{"formula": "CrB-type NbB", "sg": "Cmcm", "xc": "r²SCAN", "shear modulus [GPa]": 210, "Young's modulus [GPa]": 502}
{"formula": "LaRhBi", "sg": "Pnma", "xc": "r²SCAN", "shear modulus [GPa]": 25, "Young's modulus [GPa]": 69}
{"formula": "CuIrS3", "sg": "Cmc21", "xc": "r²SCAN", "shear modulus [GPa]": 66, "Young's modulus [GPa]": 170}
{"formula": "Pt2Al", "sg": "Pnma", "xc": "GGA-PBE", "shear modulus [GPa]": 58.1, "Young's modulus [GPa]": 159}
{"formula": "SrHgSn", "sg": "P63/mmc", "xc": "r2SCAN+rVV10", "shear modulus [GPa]": 26, "Young's modulus [GPa]": 65}
{"formula": "ScMgAlC2", "sg": "P3m1", "xc": "r²SCAN", "shear modulus [GPa]": 93.9, "Young's modulus [GPa]": 216}
{"formula": "diruthenium phosphide (Ru2P)", "sg": "Fm-3m", "xc": "r²SCAN", "shear modulus [GPa]": 51, "Young's modulus [GPa]": 143}
{"formula": "ZrMo2Ni2B4", "sg": "Immm", "xc": "r²SCAN", "shear modulus [GPa]": 159, "Young's modulus [GPa]": 397}
{"formula": "Ca3AsCl3", "sg": "Pm-3m", "xc": "r²SCAN", "shear modulus [GPa]": 28, "Young's modulus [GPa]": 69}
{"formula": "BaIrIn4", "sg": "Pmma", "xc": "r²SCAN", "shear modulus [GPa]": 32, "Young's modulus [GPa]": 81}
{"formula": "V5Al2C3", "sg": "R-3m", "xc": "r²SCAN", "shear modulus [GPa]": 152, "Young's modulus [GPa]": 365}
{"formula": "La3Ni2Sn7", "sg": "Cmmm", "xc": "r²SCAN", "shear modulus [GPa]": 44, "Young's modulus [GPa]": 110}
{"formula": "Ba3MnO4", "sg": "P21", "xc": "r2SCAN+rVV10", "shear modulus [GPa]": 20, "Young's modulus [GPa]": 53}
{"formula": "In2TeSe2", "sg": "I41md", "xc": "r2SCAN+rVV10", "shear modulus [GPa]": 11, "Young's modulus [GPa]": 28}
{"formula": "ScPt", "sg": "Cmcm", "xc": "GGA-PBE", "shear modulus [GPa]": 31, "Young's modulus [GPa]": 87}
{"formula": "HoIn3", "sg": "Pm-3m", "xc": "r²SCAN", "shear modulus [GPa]": 27, "Young's modulus [GPa]": 71}
{"formula": "C14 TaCr2", "xc": "GGA-PBE", "shear modulus [GPa]": 87, "Young's modulus [GPa]": 233}
{"formula": "Y3Cu5Be2Si5", "sg": "Imm2", "xc": "GGA-PBE", "shear modulus [GPa]": 74, "Young's modulus [GPa]": 183}
{"formula": "KNaO", "sg": "P4/nmm", "xc": "r2SCAN+rVV10", "shear modulus [GPa]": 20, "Young's modulus [GPa]": 53}
{"formula": "NpGeTe", "sg": "I4/mmm", "xc": "r2SCAN+rVV10", "shear modulus [GPa]": 41, "Young's modulus [GPa]": 102}
{"formula": "ZrIr", "sg": "Pnma", "xc": "r²SCAN", "shear modulus [GPa]": 56, "Young's modulus [GPa]": 154}
{"formula": "CaPt3S4", "sg": "Pm-3n", "xc": "r²SCAN", "shear modulus [GPa]": 43, "Young's modulus [GPa]": 116}
{"formula": "NaYHg4O4", "sg": "C2/m", "xc": "r²SCAN", "shear modulus [GPa]": 24, "Young's modulus [GPa]": 63}
{"formula": "YIr2BeB", "sg": "F222", "xc": "GGA-PBE", "shear modulus [GPa]": 41.4, "Young's modulus [GPa]": 114}